Compound  Symmetry  Method  ε$_{∞}$
CoNb$_{2}$O$_{6}$ (cobalt(II) niobate)  P4$_{2}$/mnm, no. 136  HSE06, on the structure from r2SCAN+U  5.50